MgMnHfSe4 (Imma), neutral Hf-on-Mn antisite, 28-atom cell; GGA-PBEsol; avg. 1NN radial relaxation around the defect (+ outward, − inward): 0.024 Å; largest displacement of a host atom: 0.114 Å